V_O with NH added, near the amorphous HfO2/amorphous In3GaZn2O8 interface, 0.5 Å from interface 1 on the amorphous In3GaZn2O8 side
functional: HISS
remark: one site in one model; the passivant doesn't stay bonded at the defect; includes a wider rearrangement of the stack; the same calculation in HSE06 missed its lab check
ε(+4/0) − E_VBM, a-In3GaZn2O8: 1.48 eV

near-interface oxygen vacancy in a-Al2O3/a-In3GaZn2O8, 2.8 Å deep in the a-In3GaZn2O8 layer measured from interface 2, bonded to 1 Ga, 1 In and 1 Zn
functional: TASK
remark: one site in one model; one charge is only metastable; the glass itself may hold the carrier; includes a wider rearrangement of the stack; not converged with the cell's size; a lower structure may be missing; the same calculation in HSE06 missed its lab check
ε(+2/+1) − E_VBM, a-In3GaZn2O8: 2.28 eV